Simulation summary

monoclinic Mo$_{5}$CrN$_{6}$ (molybdenum chromium nitride) in C2/m, fixed Hf$_{5}$CrN$_{6}$ cell | optB86b-vdW | density of states within about 0.4 eV of the Fermi level 0.716 states/eV per atom | spin polarisation near the Fermi level 13.74 % | largest spin moment on one atom 2.818 μB
Pt5SSe8Te in P3m1, +2% biaxial strain in the (0001) plane | LDA | density of states within about 0.4 eV of the Fermi level 0.329 states/eV per atom
W2Ru2Cu3Ni in Fmmm | HSE06 | density of states within about 0.4 eV of the Fermi level 0.503 states/eV per atom
tetragonal BiO$_{2}$ (bismuth oxide) in P4$_{2}$/mnm, Imma symmetry before relaxation | HSE06 | density of states within about 0.4 eV of the Fermi level 0.266 states/eV per atom